DFT results

r²SCAN gives Pb2CdSn2S5 (R-3m) a V/N of 24.5 A^3/atom. r²SCAN gives ScPtGa (P63/mmc) a V/N of 17.0 A^3/atom. TM predicts that TaPtCu4 (F-43m) has a V/N of 12.7 A^3/atom. PET-OMat-S (machine-learned potential) predicts that Ga2AlPSb2 (P3m1) has a V/N of 27.0 A^3/atom.